Computed values

We ran PET-MAD-S 1.6 (machine-learned potential) on a neutral Ga interstitial in Ga5AlAs5Sb (Pm) (24-atom cell, from the pure elements) and found that its defect formation energy is 2.35 eV.
We ran hybrid DFT (HSE06) on the neutral Zn self-interstitial in ordered Cd0.125Zn0.875Se0.125Te0.875 (Pm) (32-atom cell, μ_i = μ_i(pure element)) (remark: doubtful: it includes the strain energy of another functional's geometry) and found that its defect formation energy is 2.27 eV.